DFT results

PBE0-D3(BJ)//ωB97X-D3(BJ) gives the gas-phase dissociative ionization e⁻ + InF3(SMe2) → InF3⁺ + Me2S + 2 e⁻ (remark: not checked against measurements) a 0 K thermochemical limit for the reaction of 14.08 eV.
HISS predicts that H interstitial in 5:1:3 (In:Ga:Zn) amorphous In-Ga-Zn oxide (mean over sites, Fermi level at the conduction band minimum, against ½H₂) (remark: a learned potential made the glass; not checked against measurements) has a formation energy in charge state +1 of -0.73 eV and a formation energy in charge state -1 (hydride configurations only for charge -1) of 1.03 eV.
r2SCAN+rVV10 gives SiH₂Cl₂ adsorbed on the clean MgO(100) surface (not dissociated, surface concentration 0.71E14 cm-2) (remark: a bond of the surface opens) a Q_Bader(adsorbate), net of -0.10 e and a vacuum-level change caused by the adsorbate of 0.99 eV.
PBE0-D3(BJ) gives gaseous AsFCl2 a permanent electric dipole moment of 1.88 D, an E_HOMO of -8.95 eV, a calculated ε_LUMO − ε_HOMO of 7.18 eV, a vibrational zero-point energy of 12.6 kJ/mol, a molar entropy under standard conditions of pressure, 298 K of 324 J/(mol K) and a harmonic wavenumber of the most intense infrared absorption of 401 1/cm.
r2SCAN on r2SCAN+rVV10 geometries predicts that a surface O atom (bonded to Si, and to Hf of the adsorbate; 0.4 Å below the adsorbate-free surface's top heavy atom) beside the adsorbed product of the step O-Hf(NEtMe)2(OH)* + H2O → O-Hf(NEtMe)(OH)2* + HNEtMe (earlier: Hf(NEtMe)4 binds at O-H and loses NEtMe as HNEtMe, then H2O replaces the grafted group's NEtMe with OH, releasing HNEtMe) on α-cristobalite SiO₂(101) with 4.9 Q³ silanols/nm² (surface coverage 0.61 nm⁻²) (remark: the product may have lower forms) has a ground-state partial charge on O from Bader analysis of -1.46 e and a QTAIM charge of O in the presence of the core hole, including the hole's charge of -0.83 e.
r2SCAN+rVV10 predicts that the reaction H2O(g) → OH* + H* (dissociative adsorption) at the two atoms of one dimer (bare Si and bare Si) on clean Si(001)-2×1 (2.36 nm² cell) (remark: this method missed its lab check on barriers) has an E_a from the adsorbed state of 0.36 eV, a TS energy vs. separated reactants of -0.58 eV and a reverse barrier of 2.13 eV.
transition-state theory on rev-vdW-DF2//r2SCAN+rVV10 (no better than guessing on published processes) gives the initial uptake of tetrakis(tert-butoxo)hafnium with no inhibitor on Cu₂O(100) (native Cu oxide model, 5.6 bridging OH/nm²) vs. a-HfO₂ (6.7 OH/nm²) (precursor pressure of 10 Pa) (remark: this method missed its lab check on sticking probabilities; first steps on ideal surfaces, not a film's selectivity; one patch of a glass that a learned potential made; this approach missed its lab check on selectivity) a base-10 logarithm of the oxidized-Cu-to-HfO₂ uptake rate ratio at 150 °C of -2.8, a base-10 logarithm of the oxidized-Cu-to-HfO₂ uptake rate ratio at 250 °C of -4.2 and a base-10 logarithm of the oxidized-Cu-to-HfO₂ uptake rate ratio at 350 °C of -4.8.
HSE06 ΔSCF on r2SCAN+rVV10 geometries gives a surface Ga atom (bonded to 4 O, and to Cl of the adsorbate; 2.1 Å below the adsorbate-free surface's top heavy atom) beside intact adsorbed ZrCl4 on pristine surface of amorphous InGaZnO₄ (surface coverage 0.86 nm⁻²) (remark: its lab check passed, but had no case like this; one small patch, and a learned potential made the glass) a Ga 2p3/2 chemical shift referenced to the substrate's own Ga 2p3/2 line of 0.58 eV.
PBEsol on HSE06 geometries gives Zn on Si's site in β-Si3N4 (P63/m) (charge 0, spin 1, about Cs symmetry, nucleus: N with 3 Si at 1.73 to 1.76 Å, 2.84 Å from the atom with the most spin, mean of 2 alike) a ¹⁴N isotropic hyperfine coupling constant of 1.87 MHz, a ¹⁴N anisotropic hyperfine constant b (A∥ = a + 2b) of 2.51 MHz, a ¹⁴N NQCC of -1.36 MHz and a Voronoi atomic spin population ρ of 0.094 electrons.
transition-state theory on ωB97M-V//r2SCAN+rVV10 predicts that the reaction O-H* + Ru(EtCp)2 → O-Ru(EtCp)* + EtCpH (Ru(EtCp)2 = bis(ethylcyclopentadienyl)ruthenium) at a full inhibitor layer of acetic acid (bound by AcOH + OH* → C2H3O2* + H2O; 6.7 per nm²), less one molecule per cell, on a-HfO₂ (6.7 OH/nm²) (A = 1.19 nm², P = 10 Pa) (remark: not checked against measurements; a surface atom is drawn up, over an unknown barrier; one patch of a glass that a learned potential made; other bonds change too; with estimated vibrations) has an Arrhenius activation energy for desorption of the gaseous product at 250 °C of 0.99 eV and a common logarithm of k_des in s⁻¹ for the volatile product at 250 °C of 9.2.
PBEsol on r2SCAN+rVV10 geometries gives a free-standing Hf₀.₅Zr₀.₅O₂ slab (parent phase: polar orthorhombic Pca21, orientation: (101), cation layers: 4) (polar axis [001], Hf planes alternating with Zr planes, adsorbed F⁻ (positive face) and F on O sites (negative face), each at a coverage of 1 per 37 Å²) (remark: not checked against measurements) a surface energy (mean of both faces, relative to the crystal and free HF and H2O at 0 K) of 0.97 J m-2, a relative energy (references: monoclinic P21/c bulk, free HF and free H₂O, 0 K) of 611.3 meV per cation, an E(parent bulk) − E(monoclinic P21/c bulk) of 55.2 meV per cation, a formation energy per surface charge pair from the bare film and HF, with H₂O as byproduct (negative values are favorable) of -3.390 eV and a vacuum level difference between the polar faces (positive minus negative) of -0.88 eV.
B3LYP-D4/C-PCM gives the second intermediate in the aqueous oxidation of the Si-Sb bond of SiH2(OH)-SbH2 (a cluster model of antimony-doped silicon) by H2O2 (3 further explicit waters, etchant at 1 mol/L, multistep oxidation; at this point: with the bond broken and a new group on the center) a silicon–antimony separation along the bond to the leaving group of 4.909 angstrom.
r2SCAN on r2SCAN+rVV10 geometries gives a surface Rh atom (bonded to H and 9 Rh, and to Si of the adsorbate; 0.1 Å above the adsorbate-free surface's top heavy atom; one of 3 alike) beside reacted SiH3(NiPr2) (split into C6H14NSi (on Rh) and 3 × H (on Rh)) on bare Rh(111) slab (surface coverage 1.01 nm⁻²) (remark: other products may be lower) a ground-state partial charge on Rh from Bader analysis of -0.32 e and a QTAIM charge of Rh in the presence of the core hole, including the hole's charge of -0.36 e.
r2SCAN+rVV10 predicts that the reaction Me* + H* → CH4 (ligand's removal by adsorbed hydrogen; following CH4 → Me* + H*) on clean iridium (111) surface (1.02 nm² surface cell) (remark: not checked against measurements) has a ΔE to the non-interacting products (reaction energy) of 0.26 eV, a surface reaction energy excluding product desorption of 0.07 eV and a desorption energy E_des (gaseous product) of 0.19 eV.
HISS gives an In dangling bond (backed by two As and one O) with added H near the interface of HfO2 on In-terminated InAs(001) (0.2 Å into the InAs from interface 1, the upper cation-terminated (001) face of InAs against HfO2) (remark: one site in one model; a lower structure may be missing; not checked against measurements) a dissociation energy for release of a free H atom, defect charge q = 0 in both initial and final states of 2.70 eV, a H binding energy E_b (free-atom reference, E_F at the InAs VBM, positive = bound) of 1.50 eV, an E_b vs. free H atom (E_F = E_v + E_g/2 in InAs, > 0 if bound) of 1.78 eV and a hydrogen binding energy referenced to the isolated atom in the n-type limit (Fermi energy at the CBM of InAs, positive if favorable) of 2.05 eV.
r²SCAN gives an O atom (bonded to 2 In and 1 Zn; 2.82 Å from the defect) at an O vacancy (charge +2; the missing O was bonded to 3 In and 2 Zn; nearest metals In at 2.0 Å, In at 2.4 Å, Zn at 2.5 Å, Zn at 2.7 Å and In at 2.7 Å) in amorphous indium zinc oxide with an atomic In:Zn ratio of 1:1 (remark: not checked against measurements; a learned potential made the glass; without the cell's charged background, about 0.2 eV higher per unit of positive charge; with the core hole its sign may differ) an initial-state contribution to the O 1s binding energy shift from the average over O atoms in the defect-free film of 0.10 eV and an initial-state ΔBE(O 1s) vs. the same atom without the defect of -0.20 eV.
ωB97X-D3(BJ) predicts that gaseous CrO (name: chromium monoxide) has a Hirshfeld atomic charge of Cr of 0.45 e, a Hirshfeld atomic charge of O of -0.45 e, a Hirshfeld ρ_s(Cr) of 4.17 and a Hirshfeld ρ_s(O) of -0.17.
CCSD(T)//ωB97X-D3(BJ) predicts that gaseous CH2I (name: iodomethyl radical) has an adiabatic IP of 8.26 eV.
r2SCAN+rVV10 predicts that single Ag atom on freestanding pristine monolayer 1T-ZrS₂ (where the atom settles on the sheet) has a q_Bader(Ag) of 0.51 e, a d_min(Ag–S) of 2.48 angstrom and a d_min(Ag–Zr) of 3.38 angstrom.
PW6B95-D3(BJ)//ωB97X-D3(BJ) gives the gas-phase reaction Ru(C2H5)Cp(CO)2 + Si(NH2)4 → Ru(NH2)Cp(CO)2 + Si(NH2)3(CH2CH3) (second reactant: a molecular model of an amino group; surface modeled: silicon nitride) (remark: not checked against measurements; another of the model's groups binds in the highest saddle, which may lie too low; part of the path wasn't followed, so the barrier may be higher) a Δ‡H at 298 K (singlet PES, referenced to separated reactants) of 207.9 kJ/mol.
r²SCAN gives an O atom (bonded to 1 In and 2 Ga; to 2 In and 1 Ga without the defect; 2.92 Å from the defect) at interstitial H (charge -1; as a hydroxyl; nearest metals Ga at 2.5 Å, In at 2.6 Å, In at 2.9 Å, Ga at 3.0 Å and In at 3.1 Å) in amorphous indium gallium oxide with an atomic In:Ga ratio of 3:1 (remark: not checked against measurements; a learned potential made the glass; metals trap two of the electrons, and in HSE06 such forms are almost never as stable as charge +1; without the cell's charged background, about 0.2 eV higher per unit of positive charge; with the core hole its sign may differ) an initial-state contribution to the O 1s binding energy shift from the average over O atoms in the defect-free film of -0.27 eV and an initial-state ΔBE(O 1s) vs. the same atom without the defect of -0.56 eV.
r2SCAN+rVV10 predicts that N_2O≡Si dangling bond near the Si(001)/Si₂N₂O interface (3.5 Å into the amorphous Si2N2O from interface 1, total charge 0, reaction: Si-H + H′2 → Si-H′ + HH′) (remark: one path at one site in one model; not checked against measurements) has an activation barrier in the forward direction of 1.92 eV, a reverse barrier of 2.55 eV and an energy difference between final and initial states, E_f − E_i of -0.63 eV.
DD-PBE0 on r2SCAN geometries predicts that an extra K atom in porous organosilicate dielectric (SiCOH) with 2 CH3 : 3 Si (q = +1 e, Fermi level in mid-gap, arithmetic mean over the global-minimum sites of the cells) (remark: not checked against measurements; the glass is a bond-switching model) has a formation energy with μ_K set to the energy of an isolated K atom of -3.30 eV.
PBEsol on HSE06 geometries gives silver at the zinc position in zinc oxide (ZnO) (charge +1, spin 1, about Cs symmetry, nucleus: Zn with 4 O at 1.95 to 2.01 Å, 3.41 Å from the atom with the most spin, mean of 2 alike) an eQV_zz/h (⁶⁷Zn) of 7.86 MHz and a Voronoi atomic spin population ρ of 0.011 electrons.